Computed values

[LDA] WMoNb2S8, nanosheet, -1% biaxial strain in its plane: ionisation energy = 6.18 eV
[r²SCAN] gallium(II) telluride, nanosheet, +1.5% biaxial strain in its plane: ionisation energy = 5.46 eV
[PBEsol] PtAsF, nanosheet, +3% uniaxial strain in its plane, at right angles to a shortest lattice vector, other dimensions held (remark: doubtful): ionisation energy = 6.00 eV
[PBE] arsenic(III) selenide, nanosheet, on the lattice of Sb2Se3: ionisation energy = 5.48 eV
[HSE06@PBE] SnZrS4, nanosheet, +0.5% biaxial strain in its plane: ionisation energy = 7.24 eV
[PBE0@PBE] Sb4Se5S, nanosheet, +1.6% uniaxial strain in its plane, at right angles to a shortest lattice vector: ionisation energy = 6.31 eV
[PBE0@PBE] Al4TeSe2S, nanosheet (remark: doubtful): ionisation energy = 6.10 eV
[HSE06@PBE] GST124, nanosheet, +1.5% biaxial strain in its plane (remark: doubtful): ionisation energy = 5.33 eV